Computed values

1. monoclinic CoGe, no grain boundaries, completely diffuse surface scattering, orientation average: RPBE + a Boltzmann size-effect model (remark: not checked against measurements; its bulk resistivity comes from a calculation that missed its lab check) 295 K resistivity of a 5 nm-thick film 59.3 uOhm cm, 295 K resistivity of a 10 nm-thick film 47.4 uOhm cm, 295 K resistivity of a 20 nm-thick film 41.1 uOhm cm, 295 K resistivity of a 50 nm-thick film 37.5 uOhm cm
2. GaPtSc [Pnma, no. 62], monocrystalline with (001) top facet, current flow along [010], zero surface specularity: r2SCAN + a Boltzmann size-effect model (remark: not checked against measurements; its bulk resistivity comes from a calculation that missed its lab check) 295 K resistivity of a 5 nm-thick film 38.9 uOhm cm, 295 K resistivity of a 10 nm-thick film 33.0 uOhm cm, 295 K resistivity of a 20 nm-thick film 30.1 uOhm cm